DFT results

compound, space group, functional, remark, result
InGaCl6, C2, r²SCAN+D3(BJ), -, E_form -1.4 eV per atom
WRh4Al3, I4/mmm, DFT (PBEsol), doubtful: the cell is unstable against strain in DFT, elastic modulus C11 327.6 GPa; elastic modulus C12 157.8 GPa; elastic modulus C13 182.0 GPa; elastic modulus C33 346.1 GPa; elastic modulus C44 85.13 GPa